DFT results

r2SCAN+rVV10 gives Et2O adsorbed on α-cristobalite SiO2(101) with 4.9 single silanols per nm² (coverage 0.61 per nm², intact) (remark: this method missed its lab check) an electronic adsorption energy ΔE_ads, exothermic negative of -0.79 eV. vdW-DF2 predicts that TMSDMA on the clean Rh(111) surface (not dissociated, surface concentration 1.01E14 cm-2) (remark: the same calculation in r2SCAN+rVV10 missed its lab check) has an electronic adsorption energy ΔE_ads, exothermic negative of -0.81 eV. vdW-DF2 predicts that AlMe3 adsorbed on bare Ru(10-10) (coverage 1.09 per nm², intact) (remark: the same calculation in r2SCAN+rVV10 missed its lab check; partly dissociated, with a bond stretched by over 18%; counts from the monomer, though the vapour can be largely dimers; at best metastable, as a reacted form is lower in r2SCAN+rVV10) has an electronic adsorption energy ΔE_ads, exothermic negative of -1.36 eV. rev-vdW-DF2//r2SCAN+rVV10 gives AlMe3 adsorbed on Si0.5Ge0.5(100)-(2×1), with one H on each dimer atom (coverage 0.82 per nm², intact) (remark: not checked against measurements; one random arrangement of the alloy; counts from the monomer, though the vapour can be largely dimers; at best metastable, as a reacted form is lower in r2SCAN+rVV10) an electronic adsorption energy ΔE_ads, exothermic negative of -0.51 eV. RPBE-D3//r2SCAN+rVV10 predicts that Hf(NEtMe)4 adsorbed on bare Cu2O(111) (coverage 0.81 per nm², intact) (remark: not checked against measurements) has an electronic adsorption energy ΔE_ads, exothermic negative of -3.88 eV. rev-vdW-DF2 predicts that NO(ads) on clean W(110) (not dissociated, surface concentration 0.88E14 cm-2) (remark: the same calculation in r2SCAN+rVV10 missed its lab check; at best metastable, as a reacted form is lower in r2SCAN+rVV10) has an electronic adsorption energy ΔE_ads, exothermic negative of -3.78 eV. RPBE-D3//r2SCAN+rVV10 gives SiF4 adsorbed on hydroxylated anatase TiO2(001), with 4.7 terminal OH per nm² (coverage 0.78 per nm², intact) (remark: not checked against measurements; distant slab atoms move, so it may depend on the cell's size; the real surface's reconstruction is left out) an electronic adsorption energy ΔE_ads, exothermic negative of -0.39 eV. RPBE-D3//r2SCAN+rVV10 gives SF₆ on hydroxylated monoclinic HfO₂(1̄11) with 2.3 terminal and 2.3 bridging OH per nm² (not dissociated, surface concentration 0.76E14 cm-2) (remark: not checked against measurements) an electronic adsorption energy ΔE_ads, exothermic negative of -0.23 eV. rev-vdW-DF2//r2SCAN+rVV10 predicts that SiMe4 adsorbed on amorphous Si3N4 with 4.3 NH2 and 4.3 NH per nm² (coverage 0.86 per nm², intact) (remark: not checked against measurements; one small patch, and a learned potential made the glass; the surface is metastable, as it has a lower form) has an electronic adsorption energy ΔE_ads, exothermic negative of -0.41 eV. r2SCAN+rVV10 predicts that AlCl3 adsorbed on hydroxylated MgO(111), with 13.1 bridging OH per nm² (coverage 1.09 per nm², intact) (remark: not checked against measurements; counts from the monomer, though the vapour can be largely dimers) has an electronic adsorption energy ΔE_ads, exothermic negative of -2.94 eV. rev-vdW-DF2 predicts that SiH₂Br₂(ads) on clean Cu(111) (not dissociated, surface concentration 1.14E14 cm-2) (remark: the same calculation in r2SCAN+rVV10 missed its lab check; at best metastable, as a reacted form is lower in r2SCAN+rVV10) has an electronic adsorption energy ΔE_ads, exothermic negative of -0.58 eV. rev-vdW-DF2 predicts that SiMe3(NEt2) adsorbed on Co(0001), with a full layer of H in fcc hollows (not dissociated, surface concentration 1.19E14 cm-2) (remark: not checked against measurements) has an electronic adsorption energy ΔE_ads, exothermic negative of -0.63 eV. optB88-vdW//rev-vdW-DF2 predicts that MoOCl adsorbed on the Si-terminated (101̄1) surface of hexagonal MoSi₂ (remark: the same calculation in rev-vdW-DF2 missed its lab check) has an adsorbate binding energy (negative = attractive) of -5.43 eV and a ΔEf [Mo(s), HCl(g), H₂O(g), H₂(g) reference] of -2.26 eV. HSE06-D3//r2SCAN+rVV10 gives SiH₃Cl/Si(100)-(2×1)-Cl (one Cl bonded to each dimer atom) (not dissociated, surface concentration 0.85E14 cm-2) (remark: not checked against measurements) an electronic adsorption energy ΔE_ads, exothermic negative of -0.25 eV. HSE06-D3//r2SCAN+rVV10 predicts that GaCl₃ adsorbed on hydroxylated m-ZrO₂(1̄11), 4.5 bridging OH nm⁻² (not dissociated, surface concentration 0.75E14 cm-2) (remark: not checked against measurements; counts from the monomer, though the vapour can be largely dimers; a bond of the surface opens) has an electronic adsorption energy ΔE_ads, exothermic negative of -3.18 eV. optB88-vdW//rev-vdW-DF2 predicts that H2 adsorbed on Mo(321) precovered with 10.8 F per nm² (1.11 nm² cell) (remark: the same calculation in rev-vdW-DF2 missed its lab check on clean surfaces) has an adsorbate binding energy (negative = attractive) of -0.10 eV. HSE06-D3//r2SCAN+rVV10 gives HfCl₄ on amorphous Al₂O₃ with fluorine at 7.2 per nm² (not dissociated, surface concentration 0.90E14 cm-2) (remark: not checked against measurements; one small patch, and a learned potential made the glass; the surface is metastable, as it has a lower form; at best metastable, as a reacted form is lower in r2SCAN+rVV10) an electronic adsorption energy ΔE_ads, exothermic negative of -1.65 eV. r2SCAN+rVV10//rev-vdW-DF2 gives atomic I adsorbed on Si-terminated TaSi2(10-12) precovered with 6.5 I per nm² (periodic surface cell of 1.53 square nanometres) (remark: the same calculation in rev-vdW-DF2 missed its lab check on clean surfaces; the search may have missed a lower arrangement of the layer) an adsorbate binding energy (negative = attractive) of -1.24 eV. optB88-vdW//rev-vdW-DF2 predicts that one more CO adsorbate on an Ir(111) slab preloaded with 3.9 CO per nm² (periodic surface cell of 1.03 square nanometres) (remark: the same calculation in rev-vdW-DF2 missed its lab check on clean surfaces) has an adsorbate binding energy (negative = attractive) of -1.88 eV and a change in adsorption energy relative to the clean surface (positive = weaker binding) of 0.25 eV. RPBE-D3//r2SCAN+rVV10 predicts that atomic H adsorbed on Ge(100)-(2×1), with one OH and one H on each dimer, and every OH on the same side of the row (surface coverage 0.78 /nm²) (remark: not checked against measurements; at best metastable, as a reacted form is lower in r2SCAN+rVV10; a bond of the surface opens) has an electronic adsorption energy ΔE_ads, exothermic negative of -1.53 eV and an adsorption energy with respect to 1/2 H₂(g) of 0.76 eV. vdW-DF2 gives HCHO on the bare CoSi₂(111) surface, terminated by a complete Si-Co-Si trilayer (not dissociated, surface concentration 0.91E14 cm-2) (remark: not checked against measurements) an electronic adsorption energy ΔE_ads, exothermic negative of -0.80 eV. HSE06-D3//r2SCAN+rVV10 predicts that AsH3 adsorbed on hydroxylated rutile SnO2(110), with 4.7 terminal OH and 4.7 bridging OH per nm² (coverage 0.78 per nm², intact) (remark: not checked against measurements; depends on the slab's thickness) has an electronic adsorption energy ΔE_ads, exothermic negative of -0.35 eV. optB88-vdW//rev-vdW-DF2 predicts that CH₃C(CH₂)CH₃ on Al-terminated θ-CuAl₂(001) (remark: the same calculation in rev-vdW-DF2 missed its lab check) has an adsorbate binding energy (negative = attractive) of -1.04 eV and a reaction energy of formation from gaseous CH₄ and gaseous H₂ of 2.23 eV. r2SCAN+rVV10 predicts that RuO4 adsorbed on fluorinated β-Ga2O3(010), with 2.9 terminal F and 8.7 bridging F per nm² (coverage 0.73 per nm², intact) (remark: not checked against measurements; the surface is metastable, as it has a lower form) has an electronic adsorption energy ΔE_ads, exothermic negative of -1.19 eV.